crystal	system	functional	shortest nonbonded distance from adsorbate B to surface S [Å]	largest change in B-F bond length on adsorption [Å]
BF₃ on a free-standing MoS₂ monolayer	molecular adsorbate, areal density 0.72 nm⁻²	r²SCAN+rVV10	2.91	0.004